NaVO3 (P4mm) | r2SCAN+rVV10 | magnetization M 0.00 μ_B/atom
YPt (No. 194) | DFT (PBEsol) | magnetization M 0.00 μ_B/atom
Ga(OH)2F (No. 5) | vdW-DF3-opt2 | magnetization M 0.00 μ_B/atom
CsLa3Al2Si2Te2 (No. 166) | r2SCAN+rVV10 | magnetization M 0.00 μ_B/atom
Sc8Ti7N14 (No. 2) | r2SCAN meta-GGA | magnetization M 0.00 μ_B/atom
CsTb7Ni4Cu12Si14Sb2 (No. 123) | r2SCAN meta-GGA (remark: 4f moments left out) | magnetization M 0.00 μ_B/atom
SmPt4In (No. 216) | r2SCAN meta-GGA (remark: 4f moments left out) | magnetization M 0.00 μ_B/atom
Zr5Cd2B8Bi (No. 156) | r2SCAN meta-GGA | magnetization M 0.00 μ_B/atom
CaPtSiO5 (No. 19) | r2SCAN meta-GGA | magnetization M 0.00 μ_B/atom
rutile hafnium(IV) oxide (No. 136) | r2SCAN+rVV10 | magnetization M 0.00 μ_B/atom
Na2IrN (No. 63) | r2SCAN meta-GGA | magnetization M 0.00 μ_B/atom
SmAgTe2 (No. 14) | r2SCAN+rVV10 (remark: 4f moments left out) | magnetization M 0.00 μ_B/atom
Mg2Zr5N8 (No. 22) | r2SCAN meta-GGA | magnetization M 0.00 μ_B/atom
KRu4Ga2As2 (No. 139) | r2SCAN+rVV10 (remark: the magnetic order is undecided) | magnetization M 0.15 μ_B/atom
Cd(NH3)2F2 (C2) | r2SCAN+D4 | magnetization M 0.00 μ_B/atom
MgSi16O32 (No. 10) | r2SCAN meta-GGA | magnetization M 0.00 μ_B/atom
Cu15Sn16I (No. 166) | r2SCAN+rVV10 | magnetization M 0.00 μ_B/atom
Rh6GeAs3 (No. 187) | r2SCAN meta-GGA | magnetization M 0.00 μ_B/atom
TaO(AsO4) (No. 36) | HSE06 hybrid DFT | magnetization M 0.00 μ_B/atom
Nb4O5 (No. 87) | r2SCAN0 | magnetization M 0.00 μ_B/atom
NaHg2AlO4 (P-421c) | r2SCAN+rVV10 | magnetization M 0.00 μ_B/atom
CoNi5Ge3 (P63/mcm) | r2SCAN meta-GGA | magnetization M 0.15 μ_B/atom
Mg7Ge9O24 (P1) | r2SCAN meta-GGA | magnetization M 0.00 μ_B/atom
Sr2BiScO6 (No. 14) | HSE06 hybrid DFT | magnetization M 0.00 μ_B/atom
K3Mg3SbAs2 (No. 67) | r2SCAN+rVV10 | magnetization M 0.00 μ_B/atom
Ba2SrCaF8 (I4/mmm) | SCAN | magnetization M 0.00 μ_B/atom
CaZnO2 (Pnma) | r2SCAN meta-GGA | magnetization M 0.00 μ_B/atom
Ca2ScSbN4 (P2/c) | r2SCAN+rVV10 | magnetization M 0.00 μ_B/atom
Ba24Ir(BO3)8P7 (No. 156) | r2SCAN meta-GGA | magnetization M 0.00 μ_B/atom
xieite (ferrous chromite) | r2SCAN+U | magnetization M 0.00 μ_B/atom [experimental value: FeCr2O4 (spinel, Fd-3m): saturation moment per atom = 0.11 μB]
KNaLaTaO5 (No. 129) | r2SCAN meta-GGA | magnetization M 0.00 μ_B/atom
Ba3Cu2ScInO5Te2 (Cmcm) | HSE06 hybrid DFT | magnetization M 0.00 μ_B/atom